Br5CsTl4 (Immm, #71) | r2SCAN+rVV10 shifted to the HSE06 gap | n (E ∥ a, λ = 589 nm): 2.17 | nb(589 nm): 2.16 | index of refraction for c-polarized light (589 nm): 2.16
RbK3Tl4Br8 (R-3m) | r2SCAN+rVV10 | minimum potassium–bromine bond distance d_min: 3.28 Å | minimum thallium–bromine bond distance d_min: 3.28 Å | minimum rubidium–bromine bond distance d_min: 3.34 Å
NbZn2 (Fd-3m, #227) | r2SCAN meta-GGA | minimum Zn–Zn interatomic distance: 2.50 Å | minimum niobium–zinc bond distance d_min: 2.93 Å
N8Ru3Sr8 (C2/m, #12) | r2SCAN meta-GGA | DOS at the Fermi level: 0.50 per eV per atom